Computed values

tetragonal TaPd12Sn3 (P4/mmm) was studied in r2SCAN, where its plasma energy ħω_p equals 2.18 eV, its square root of the mean-square Fermi velocity equals 4.43 ×10⁵ m/s, its ρ0λ product equals 47.6 ×10⁻¹⁶ Ω m², its smallest principal plasma frequency equals 0.98 eV, its plasma frequency along the direction where it is highest equals 2.58 eV and its best-axis ρλ equals 34.0 ×10⁻¹⁶ Ω m².
orthorhombic Ca3Al2Sb4 (Pnnm) was studied in HSE06, where its theoretical energy gap equals 0.58 eV.
Within r2SCAN+rVV10, C5H6AgN3O3 (P1) is found to have an Ag 4d electron count per atom (filled states) of 9.9, a band center ε_4d − E_VBM of occupied Ag states of -1.84 eV, a C 2p electron count per atom (filled states) of 2.8, a band center ε_2p − E_VBM of occupied C states of -5.62 eV, an O 2p electron count per atom (filled states) of 4.5 and a band center ε_2p − E_VBM of occupied O states of -4.11 eV.
tetragonal AmOCl (P4/nmm) was studied in r2SCAN, where its imaginary part of the interband dielectric function at 0.5 eV equals 3.2, its imaginary part of the interband dielectric function at 0.75 eV equals 2.8, its imaginary part of the interband dielectric function at 1 eV equals 1.9, its imaginary part of the interband dielectric function at 1.25 eV equals 1.2, its imaginary part of the interband dielectric function at 1.5 eV equals 0.90 and its imaginary part of the interband dielectric function at 2 eV equals 0.15.